DFT results

With r2SCAN meta-GGA, we obtain for Zr5Si3Bi in P6_3/mcm, #193 an unscreened intraband plasma energy of 2.67 eV, a lowest principal unscreened plasma frequency of 2.14 eV, a lowest-energy plasmon of 16.63 eV, a total solar absorptance of an opaque surface of 45 %, a daylight transmittance of a 10 nm film of 25 % and a spectral extent of optical hyperbolicity of 0.00 eV.